Calculated properties

| crystal | case | theory | magnetic moment per atom [μ_B/atom] |
|---|---|---|---|
| titanite-type MnSi2O5 | AFM, alternating (001) planes | PBE0 | 0.0 |